Calculated properties

Crystal, Symmetry, System, Method, Result, lab value
Zr2Ge, "I4/mcm, #140", -, DFT (r2SCAN), D_calc 7.05 g/cm^3; decomposition energy ΔEd (compound minus competing phases) -25 meV/atom; atomization energy per atom 5.89 eV atom⁻¹; D(EF) 0.46 per eV per atom, -
Rh40Be19Si21, "I4/m, #87", -, DFT (r2SCAN), D_calc 8.73 g/cm^3; decomposition energy ΔEd (compound minus competing phases) 28 meV/atom; atomization energy per atom 5.68 eV atom⁻¹; D(EF) 0.29 per eV per atom, -
HoCu2O4, "C2/c, #15", -, hybrid DFT (HSE06), D_calc 7.87 g/cm^3, -
VCoP2, "P-3m1, #164", without spin polarization, DFT (r2SCAN), D_calc 5.67 g/cm^3; atomization energy per atom 4.71 eV atom⁻¹; D(EF) 0.60 per eV per atom, -
BaO, "R-3, #148", -, DFT (r2SCAN), D_calc 4.30 g/cm^3; decomposition energy ΔEd (compound minus competing phases) 144 meV/atom; atomization energy per atom 5.05 eV atom⁻¹, "BaO (Fm-3m): density 5.992 g/cm³, cohesive energy 983 kJ/mol (298.15 K, enthalpy of atomisation at 298 K)"
MgCoPdO3, P3m1, -, r2SCAN+U, D_calc 6.60 g/cm^3; decomposition energy ΔEd (compound minus competing phases) 35 meV/atom; D(EF) 0.16 per eV per atom, -
AgV2O5, "P-1, #2", -, r2SCAN+U, D_calc 5.08 g/cm^3; decomposition energy ΔEd (compound minus competing phases) -4 meV/atom, -
Al4Si2C5, R-3m, -, r2SCAN+rVV10, D_calc 3.07 g/cm^3; decomposition energy ΔEd (compound minus competing phases) 73 meV/atom; atomization energy per atom 5.93 eV atom⁻¹, -
LiAlB4C4, "P63mc, #186", -, DFT (r2SCAN), D_calc 2.25 g/cm^3; decomposition energy ΔEd (compound minus competing phases) 48 meV/atom; atomization energy per atom 6.22 eV atom⁻¹, -
Mn2Pd2H, Cmce, -, DFT (r2SCAN), D_calc 8.58 g/cm^3; atomization energy per atom 3.75 eV atom⁻¹; D(EF) 0.269 per eV per atom, -
Ca3SiSe5, "P-1, #2", -, DFT (r2SCAN), D_calc 3.53 g/cm^3; decomposition energy ΔEd (compound minus competing phases) 100 meV/atom; atomization energy per atom 4.24 eV atom⁻¹, -
MnFeGa2Rh4O12, P-6m2, -, hybrid DFT (HSE06), D_calc 6.78 g/cm^3, -